Compound; Symmetry; Method; Lowest optical phonon at the zone centre (negative if imaginary) [cm⁻¹]
Al2CO; I-42d; SevenNet-0 (machine-learned potential); 204.5